HfO₂(1̄11) (monoclinic, hydroxylated, 2.3 terminal OH nm⁻² + 2.3 bridging OH nm⁻²), C atom (in C4H13N2OSn; bonded to 3 H and N; one of 4 alike) of the adsorbed product of the step O-Sn(NMe2)3* + H2O → O-Sn(NMe2)2(OH)* + HNMe2 (earlier: Sn(NMe2)4 binds at O-H and loses NMe2 as HNMe2), adsorbate coverage of 0.76 per nm²
functional: PBEsol ΔSCF on r2SCAN+rVV10 geometries
remark: its lab check passed, but had no case like this; the product may have lower forms
C 1s BE (vs. E_vac of the adsorbate-free surface, one-point calibration to experiment): 290.80 eV

clean (100) facet of MgO, ordered monolayer of C6H6O (R-OH → RO* + H*, R = phenyl, H* on a surface anion)
functional: rev-vdW-DF2
remark: not checked against measurements; a small difference, which magnifies errors; at one density or more, protons moved, so the layer isn't quite the equation's product
incremental reaction energy per added molecule (3.25 → 3.79 nm⁻², negative if exothermic): -0.9 eV
incremental reaction energy per added molecule (3.79 → 4.55 nm⁻², negative if exothermic): -0.5 eV